Simulation summary

When CH₃OH adsorbed on O-precovered Ru(0001) with 9.8 O atoms per nm² (cell cross-section 1.02 nm^2) is calculated with rev-vdW-DF2, the minimum adsorbate–surface O–Ru distance is 2.20 Å, the longest intra-adsorbate C-H bond length is 1.10 Å, the d(C–O) in the adsorbate is 1.46 Å and the d(O–H) in the adsorbate is 0.98 Å.